Computed values

[r2SCAN+rVV10] BaSr4S5 in Immm: occupation n_5p per Ba atom = 6.0, occupied Ba 5p band center relative to the valence band maximum = -11.35 eV, occupation n_3p per S atom = 5.5, occupied S 3p band center relative to the valence band maximum = -1.03 eV
[r2SCAN] SrCu2Sn in R-3m: occupation n_3d per Cu atom = 9.8, centroid of the occupied Cu 3d PDOS (EF = 0) = -3.45 eV, occupation n_5s per Sn atom = 1.5, centroid of the occupied Sn 5s PDOS (EF = 0) = -8.25 eV, occupation n_5p per Sn atom = 3.9, centroid of the occupied Sn 5p PDOS (EF = 0) = -3.00 eV
[r2SCAN] Li4Ca5Pt4 in I4/m, no. 87: occupation n_5d per Pt atom = 9.6, centroid of the occupied Pt 5d PDOS (EF = 0) = -2.78 eV
[r2SCAN+rVV10] YCuTe2 in P-421m: occupation n_4d per Y atom = 1.9, occupation n_3d per Cu atom = 9.9, occupied Cu 3d band center relative to the valence band maximum = -1.85 eV, occupation n_5s per Te atom = 1.7, occupied Te 5s band center relative to the valence band maximum = -11.13 eV, occupation n_5p per Te atom = 4.7